Computed values

compound & space group & system & method & remark & isotropic ²⁷Al hyperfine coupling a [MHz] & axial ²⁷Al hyperfine coupling b (A∥ = a + 2b) [MHz] \\
\hline
wurtzite AlN & P63mc & B on Al's site next to Ga on Al's site, charge +1, spin 1/2, about C1 symmetry, nucleus: Al with 4 N at 1.86 to 1.88 Å, 1.88 Å from the atom with the most spin, the lower in isotropic coupling's size of 2 such & DD-PBE0 on HSE06 geometries & the isotropic part lacks core polarization & -28.0 & 1.23 \\